Computed values

crystal	case	functional	remark	pair binding energy for Fermi energy at mid-gap (positive means attraction) [eV]	pair binding energy for Fermi energy at the conduction band edge (positive means attraction) [eV]
baddeleyite-type HfO2	strontium replacing hafnium paired with the fluorine interstitial (Sr_Hf–F_i)	HSE06	Sr_Hf–F_i can rearrange into a lower defect; F_i can rearrange into a lower defect	0.36	0.36